Calculated properties

N-site-doped GaN (P63mc, [Cl]/([Cl]+[N]) = 6.25%, N_Cl = 2.7×10²¹ cm⁻³), periodic array of neutral dopants, at the undoped r2SCAN lattice, no spin-orbit coupling | TASK on r2SCAN geometries (remark: not checked against measurements; the structure may be peculiar to so small a cell; one dopant per cell can't show mixed charge states) | number of itinerant carriers in the host bands per dopant: 0.00
cubic BN (F-43m) with Cd on 1.56% of the B sites (1.3×10²¹ cm⁻³), periodic array of neutral dopants, at the undoped r2SCAN lattice, no spin-orbit coupling | LAK on r2SCAN geometries (remark: not checked against measurements; one dopant per cell can't show mixed charge states) | number of itinerant carriers in the host bands per dopant: 0.00
2H-MoTe2 (P63/mmc) with N on 1.56% of the Te sites (4.1×10²⁰ cm⁻³), bulk layered crystal, periodic array of neutral dopants, at the undoped r2SCAN+rVV10 lattice, no spin-orbit coupling | LAK on r2SCAN+rVV10 geometries (remark: not checked against measurements; one dopant per cell can't show mixed charge states) | number of itinerant carriers in the host bands per dopant: 0.00
2H-MoSe₂ (space group P63/mmc) doped with 2.0×10²¹ cm⁻³ fluorine occupying 6.25% of the selenium sites, bulk layered crystal, periodic array of neutral dopants, at the undoped r2SCAN+rVV10 lattice, site symmetry m, no spin-orbit coupling | TASK on r2SCAN+rVV10 geometries (remark: not checked against measurements; another form is close in energy, and other methods may prefer it; one dopant per cell can't show mixed charge states) | number of itinerant carriers in the host bands per dopant: 0.00
heavily thallium-doped 3C-SiC (F-43m, doping concentration 3.0×10²¹ cm⁻³, 6.25% C-site substitution), periodic array of neutral dopants, at the undoped r2SCAN lattice, no spin-orbit coupling | TASK on r2SCAN geometries (remark: not checked against measurements; one dopant per cell can't show mixed charge states) | number of itinerant carriers in the host bands per dopant: 0.00
In₂O₃ (Ia-3) doped with molybdenum to 9.5×10²⁰ cm⁻³ (3.12% of the indium sites), periodic array of neutral dopants, site beside 6 O, at the undoped r2SCAN lattice, site symmetry -3, no spin-orbit coupling | TASK on r2SCAN geometries (remark: not checked against measurements; another form is close in energy, and other methods may prefer it; one dopant per cell can't show mixed charge states) | number of itinerant carriers in the host bands per dopant: 0.00
AlN (P63mc) with Se on 1.39% of the N sites (6.7×10²⁰ cm⁻³), periodic array of neutral dopants, at the undoped r2SCAN lattice, site symmetry m, no spin-orbit coupling | LAK on r2SCAN geometries (remark: not checked against measurements; one dopant per cell can't show mixed charge states) | number of itinerant carriers in the host bands per dopant: 0.00
2H-MoSe₂ (P63/mmc) substitutionally doped with oxygen to 3.2×10²⁰ cm⁻³ (1% of the selenium sites), bulk layered crystal, periodic array of neutral dopants, at the undoped r2SCAN+rVV10 lattice, no spin-orbit coupling | LAK on r2SCAN+rVV10 geometries (remark: not checked against measurements) | number of itinerant carriers in the host bands per dopant: 0.00
α-Ga2O3 (R-3c) with W on 1.56% of the Ga sites (6.5×10²⁰ cm⁻³), periodic array of neutral dopants, at the undoped r2SCAN lattice, no spin-orbit coupling | TASK on r2SCAN geometries (remark: not checked against measurements; one dopant per cell can't show mixed charge states) | number of itinerant carriers in the host bands per dopant: 0.00
Zn₂SnO₄ (P₄₁₂₂) with a 6.25% Si fraction on the Sn sublattice (7.7×10²⁰ cm⁻³), periodic array of neutral dopants, at the undoped r2SCAN lattice, no spin-orbit coupling | LAK on r2SCAN geometries (remark: not checked against measurements) | number of itinerant carriers in the host bands per dopant: 0.00
crystalline InGaZnO₄ (R3m) at a substitutional Lu doping level of 1.4×10²¹/cm³ (Ga-site fraction 11.1%), crystal with Ga and Zn in separate layers, periodic array of neutral dopants, at the undoped r2SCAN lattice, no spin-orbit coupling | r²SCAN (remark: not checked against measurements) | number of itinerant carriers in the host bands per dopant: 0.00
2H-MoS₂ (P63/mmc) substitutionally doped with tellurium to 7.7×10²⁰ cm⁻³ (2.08% of the sulfur sites), bulk layered crystal, periodic array of neutral dopants, at the undoped r2SCAN+rVV10 lattice, no spin-orbit coupling | TASK on r2SCAN+rVV10 geometries (remark: not checked against measurements) | number of itinerant carriers in the host bands per dopant: 0.00
heavily lead-doped 3C-SiC (F-43m, doping concentration 1.5×10²¹ cm⁻³, 3.12% Si-site substitution), periodic array of neutral dopants, at the undoped r2SCAN lattice, no spin-orbit coupling | TASK on r2SCAN geometries (remark: not checked against measurements) | number of itinerant carriers in the host bands per dopant: 0.00
N-site-doped GaN (P63mc, [F]/([F]+[N]) = 2.78%, N_F = 1.2×10²¹ cm⁻³), periodic array of neutral dopants, at the undoped r2SCAN lattice, site symmetry m, no spin-orbit coupling | HSE06 on r2SCAN geometries (remark: not checked against measurements; another form is close in energy, and other methods may prefer it; one dopant per cell can't show mixed charge states) | number of itinerant carriers in the host bands per dopant: 0.00
Pb-substituted Si₃Ge (P-4m2, 12.5% of the Ge sublattice, dopant concentration 1.5×10²¹ cm⁻³), ordered alloy, periodic array of neutral dopants, at the undoped r2SCAN lattice, no spin-orbit coupling | LAK on r2SCAN geometries (remark: not checked against measurements) | number of itinerant carriers in the host bands per dopant: 0.00
silicon-doped cubic-phase SrTiO₃ (Pm-3m) (Si on 3.7% of Ti sites, 6.2×10²⁰ Si atoms per cm³), periodic array of neutral dopants, at the undoped r2SCAN lattice, no spin-orbit coupling | r²SCAN (remark: not checked against measurements) | number of itinerant carriers in the host bands per dopant: 0.00
InAs (F-43m) with Cl replacing 3.12% of the As atoms (5.6×10²⁰ cm⁻³), periodic array of neutral dopants, at the undoped r2SCAN+rVV10 lattice, site symmetry mm2, no spin-orbit coupling | TASK on r2SCAN geometries (remark: not checked against measurements; the host is distorted throughout the cell; one dopant per cell can't show mixed charge states) | number of itinerant carriers in the host bands per dopant: 0.00
Ge-substituted cubic SrTiO₃ (Pm-3m) ([Ge] = 2.1×10²¹ cm⁻³, 12.5% of Ti sites), periodic array of neutral dopants, at the undoped r2SCAN lattice, no spin-orbit coupling | TASK on r2SCAN geometries (remark: not checked against measurements) | number of itinerant carriers in the host bands per dopant: 0.00
Ce_Ti-doped TiO₂ anatase (I41/amd) at 3.12% Ti-site occupancy (9.1×10^20 cm^-3), periodic array of neutral dopants, at the undoped r2SCAN lattice, no spin-orbit coupling | TASK on r2SCAN geometries (remark: not checked against measurements) | number of itinerant carriers in the host bands per dopant: 0.00
InSb (F-43m) with C on 1.56% of the In sites (2.3×10²⁰ cm⁻³), periodic array of neutral dopants, at the undoped r2SCAN+rVV10 lattice, no spin-orbit coupling | LAK on r2SCAN geometries (remark: not checked against measurements; one dopant per cell can't show mixed charge states) | number of itinerant carriers in the host bands per dopant: 0.00
4H-SiC (P63mc) doped with 7.6×10²⁰ cm⁻³ Ti (1.56% of the C sublattice), periodic array of neutral dopants, site beside 4 Si (quasi-cubic), at the undoped r2SCAN lattice, site symmetry m, no spin-orbit coupling | LAK on r2SCAN geometries (remark: not checked against measurements) | number of itinerant carriers in the host bands per dopant: 0.00
2H-WS₂ (P63/mmc) substitutionally doped with tellurium to 3.7×10²⁰ cm⁻³ (1% of the sulfur sites), bulk layered crystal, periodic array of neutral dopants, at the undoped r2SCAN+rVV10 lattice, no spin-orbit coupling | r2SCAN on r2SCAN+rVV10 geometries (remark: not checked against measurements) | number of itinerant carriers in the host bands per dopant: 0.00
AlSb (F-43m) with Ge replacing 1.56% of the Al atoms (2.7×10²⁰ cm⁻³), periodic array of neutral dopants, at the undoped r2SCAN+rVV10 lattice, no spin-orbit coupling | TASK on r2SCAN geometries (remark: not checked against measurements; one dopant per cell can't show mixed charge states) | number of itinerant carriers in the host bands per dopant: 0.00
2H-MoS₂ (P63/mmc) substitutionally doped with bromine to 5.8×10²⁰ cm⁻³ (1.56% of the sulfur sites), bulk layered crystal, periodic array of neutral dopants, at the undoped r2SCAN+rVV10 lattice, site symmetry m, no spin-orbit coupling | TASK on r2SCAN+rVV10 geometries (remark: not checked against measurements; another form is close in energy, and other methods may prefer it; one dopant per cell can't show mixed charge states) | number of itinerant carriers in the host bands per dopant: 0.00